DFT results

Task: estimate the r2SCAN+D3(BJ)-ATM result for Rb2NaAgTiSe4 (C222) (at 4 GPa) (remark: without LO-TO splitting).
Answer: highest-frequency Γ mode without LO–TO splitting 358 cm⁻¹

Task: estimate the HSE06 hybrid DFT result for AuZn4Zr (P6/mmm).
Answer: electronic density of states near the Fermi level (within about 0.2 eV) 0.331 states/eV per atom

Q: What does PBEsol+SOC give for PtSnTa6 (Pm-3)?
A: The theoretical band gap is 0.00 eV.

Q: What does DFT-LDA give for CsFRb2Te (P4/mmm)?
A: The CBM effective mass is 0.24 m₀.